DFT results

With transition-state theory on r2SCAN+rVV10, we obtain for the reaction Mo(cht)(CO)2* + H2 → Mo(cht)(CO)2(H2) (which leaves the surface) on amorphous Ta2O5 with 4.7 OH per nm², carrying the product of Mo(cht)(CO)3 → Mo(cht)(CO)2* + CO (1.27 nm² cell, gas at 10 Pa) (remark: not checked against measurements; one patch of a glass that a learned potential made; the slab has a lower form) a Arrhenius activation energy of the reaction from the adsorbed state (250 °C) of 0.84 eV, a log10 of the prefactor of the reaction from the adsorbed state in s⁻¹ (250 °C) of 12.8, a log10 of the rate constant of the reaction from the adsorbed state in s⁻¹ (250 °C) of 4.7, a log10 of the reverse rate constant in s⁻¹ (250 °C) of 10.1, a Arrhenius activation energy of desorption of the gaseous product (250 °C) of 1.07 eV and a log10 of the prefactor of desorption of the gaseous product in s⁻¹ (250 °C) of 18.7.